DFT results

Calculations on the reaction Te-O + NH3 → Te-NH2 + H-O of one molecule with one Te-O bond in a-TeO₂ (product of attack on a representative 1.99 Å Te–O bond, attacked Te initially coordinated by 4 O, leaving O by 2 Te at 123° to that bond) with r²SCAN+rVV10 (remark: a learned potential made the glass; other bonds change too; the attacked bond doesn't fully break) yield a distance from the attacked Te to the leaving O of 2.16 Å, a distance from the attacked Te to the molecule's N of 2.10 Å, a distance from the molecule's N to the transferred H of 3.29 Å and a distance from the leaving O to the transferred H of 1.04 Å.